DFT results

W2SSe3 (C2/m), sheet, thickness of 2 layers
functional: HSE06@PBE
calculated band gap: 1.79 eV

Zr4Nb2C3N3 (Pm)
functional: PET-OMat-S (machine-learned potential)
polycrystalline shear modulus in the Voigt-Reuss-Hill approximation: 147.6 GPa
VRH-averaged elastic modulus E: 368.7 GPa
highest zone-center phonon frequency of the computed cell: 609.7 cm^-1